formula	system	method	electronic DOS in a window of about ±0.2 eV centered on the Fermi energy [states/eV per atom]
B2 TiRu (110)	t<sub>film</sub> = 6.5 Å	DFT-PBEsol	0.750